Simulation summary

Formula & Space group & Theory & Calculated band gap [eV] \\
\hline
CoGeNiSi & Pm, monoclinic & WC & 0.0 \\